Simulation summary

crystal  space group  method  result
NaLuO2  C2/c  r2SCAN+rVV10  calculated band gap 4.46 eV
ordered Cs0.2K0.4Na0.4  #139  DFT (r2SCAN)  volume 71.1 A^3/atom